First-principles data

compound & symmetry & system & functional & remark & result \\
\hline
barium palladium oxide BaPd$_2$O$_3$ & I4$_1$/amd & (110) slab, outermost layer a half layer of Pd, subsurface BaO$_3$ & r2SCAN & - & surface energy 1.2 J/m² \\
ordered Hf$_{0.5}$Zr$_{0.5}$O$_2$ & Pc & Y–Sr defect pair ($\mathrm{Y_{Hf}}$–$\mathrm{Sr_{Hf}}$), compositionally ordered alloy & r2SCAN & the host may rearrange around Sr_Hf–Y_Hf(+2); the host may rearrange around Sr_Hf–Y_Hf(+1) & transition level above valence band (+2/+1) -0.18 eV \\
BaF$_{12}$P$_2$ & P1 & - & HSE06 & - & theoretical layer band gap 10.16 eV \\
cubic Au1 Cu4 Er1 (100) surface & F$\bar{4}$3m, cubic & a half-occupied layer of Au termination above 2 Cu & r2SCAN & - & work function 4.5 eV \\
(001)-oriented ordered ZnGe$_{0.5}$Si$_{0.5}$P$_2$ surface & I$\bar{4}$ & outermost layer a half layer of ZnGe, subsurface 2 P, from the bulk band edges & r2SCAN & - & electron affinity 3.4 eV \\
CuCr2Se4 & Fd-3m & (111) surface, ending in Cr over Cu & r2SCAN & - & work function 3.9 eV \\
vanadium selenide V$_3$Se$_4$ & C2/m & (40$\bar{1}$) slab, outermost layer Se, subsurface VSe (out of VSe$_2$) and V and, on the other side, outermost layer Se (out of VSe$_2$), subsurface V, Se and V & r2SCAN & - & mean surface energy 0.86 J/m²; mean tensile surface stress averaged over directions 0.3 N/m \\
magnesium aluminum selenide Mg$_2$Al$_2$Se$_5$ & P$\bar{3}$m1 & Mg vacancy ($\mathrm{V_{Mg}}$) & r2SCAN+rVV10 with HSE06 band edges & - & transition level above valence band (-1/-2) 1.10 eV; transition level below conduction band (-1/-2) 1.03 eV \\
Ba$_5$Ga$_2$Al$_3$Sn intermetallic & P$\bar{6}$m2 & (10$\bar{1}$0) slab, outermost layer a half layer of Ba, subsurface 2 Al and, on the other side, outermost layer a half layer of Ba, subsurface Al & r2SCAN & - & mean surface energy 0.66 J/m²; mean tensile surface stress averaged over directions 0.5 N/m \\
(102)-oriented ordered Mg$_{0.25}$Hg$_{0.5}$Cd$_{0.25}$Te surface & I$\bar{4}$2m & outermost layer MgHg$_2$CdTe$_4$, subsurface MgHg$_2$CdTe$_4$, from the bulk band edges & HSE06 & - & electron affinity 4.5 eV \\
Ga2GeTe & I-42d & Ge vacancy, in the growth that favours it most & r2SCAN+rVV10 with HSE06 band edges & - & formation energy with Fermi level at valence band top (charge +2) 2.50 eV; formation energy with Fermi level at valence band top (charge +1) 2.55 eV; formation energy with Fermi level at valence band top (charge 0) 2.21 eV; formation energy with Fermi level at valence band top (charge -1) 2.58 eV; formation energy with Fermi level at valence band top (charge -2) 3.17 eV; formation energy with Fermi level at valence band top (charge -3) 4.41 eV \\
CuNbS3 & Pnma & Nb vacancy & HSE06 & - & transition level above valence band (+1/-1) 0.67 eV; transition level below conduction band (+1/-1) 0.35 eV \\
corundum Al$_2$O$_3$ & - & migration of the N interstitial, charge state -3 & CCSD(T) embedded in RPA+ & this method missed its lab check & migration barrier (in all three dimensions) 2.53 eV \\
WS1.487O0.513 & R3m & random alloy & HSE06 & - & theoretical band gap with spin-orbit coupling 1.67 eV; least direct gap at the points calculated 2.59 eV; theoretical gap bowing -0.44 eV \\
copper magnesium vanadium oxide CuMg$_2$V$_2$O$_8$ & P2$_1$/c & (001) slab, outermost layer O (out of VO), subsurface O, V (out of VO) and Mg, from the bulk band edges & r2SCAN & - & electron affinity 6.6 eV \\
CuP2Se & Pbca & P vacancy, site 8c at 0.2 0.52 1.0 & r2SCAN+rVV10 with HSE06 band edges & further charges may be stable & zero phonon line (hole capture at charge -2) 1.19 eV; relaxation energy (hole capture at charge -2) 0.30 eV; mean phonon energy (hole capture at charge -2) 11 meV; lower bound on the Huang Rhys factor (hole capture at charge -2) 26.7; classical barrier to nonradiative capture (hole capture at charge -2) 0.64 eV; emission peak if radiative (hole capture at charge -2) 0.88 eV \\